According to optB88-vdW//r2SCAN+rVV10, the reaction O-H* + HfCp2Me2 → O-Hf(C5H5)2Me* + CH4 (HfCp2Me2 = bis(cyclopentadienyl)dimethylhafnium) at a full inhibitor layer of bis(dimethylamino)dimethylsilane (bound by SiMe2(NMe2)2 + H* → SiC4H12N* + C2H7N; 1.7 per nm²) on a-HfO2 with a surface OH coverage of 6.7 per nm² (cell footprint 1.19 nm²) (remark: not checked against measurements; one patch of a glass that a learned potential made) has an apparent barrier (transition state vs. separated reactants) of 1.21 eV, an energy barrier with respect to the adsorbed state of 2.03 eV, a shift of the transition-state energy by the inhibitor, inhibited less uninhibited surface, each at its best site of 1.67 eV, a reaction energy from the separated reactants to the adsorbed products of -0.80 eV and a ΔE_rxn (separated reactants → separated products) of -0.92 eV.
At the optB88-vdW//r2SCAN+rVV10 level, the reaction [C6H6N]* + RuCp2 → C5H5* + [C6H6N]Ru(C5H5) (RuCp2 = bis(cyclopentadienyl)ruthenium) at a full inhibitor layer of aniline (bound by aniline → C6H6N* + ½ H2; 5.4 per nm²) on bare Cu(111) (1.48 nm² cell) (remark: not checked against measurements; a higher saddle may lie on the way; a surface atom is drawn up, over an unknown barrier; an inhibitor lifts off the surface, over an unknown barrier; from a constrained structure, not a true saddle; includes a rearrangement of the surface; the products lie above the transition state; the top may be a constrained point on the way into the layer) shows an apparent barrier (transition state vs. separated reactants) of 2.66 eV.
According to rev-vdW-DF2//r2SCAN+rVV10, the reaction [C5H7O2]* + Mo(C6H6)2 → [C5H7O2]Mo(C6H6)* + C6H6 at a full inhibitor layer of acetylacetone (enol) (bound by Hacac → C5H7O2* + ½ H2; 3.4 per nm²) on clean TiN (100) facet (cell footprint 1.78 nm²) (remark: not checked against measurements; a higher saddle may lie on the way; a spectator ligand has slipped on or left its metal; a structure isn't fully relaxed; an unconfirmed saddle) has an apparent barrier (transition state vs. separated reactants) of 3.61 eV.
According to r2SCAN+rVV10, the reaction Ta-O + NH3 → Ta-NH2 + H-O of one molecule with one Ta-O bond in Ta2O5 with an amorphous structure (for cleavage of one 2.04 Å bond selected for a low transition-state energy, where the attacked Ta has 6 O neighbors and the departing O has 2 Ta neighbors, with an Ta–O–Ta angle of 110°) (remark: barely checked against measurements; a learned potential made the glass; other bonds change too; probably about 0.2 eV too low, to judge by coupled cluster on molecules; the search is unsure in glasses with a metal; the attacked bond doesn't fully break) has a transition state energy E_TS (referenced to the free gas and pristine glass) of 0.13 eV.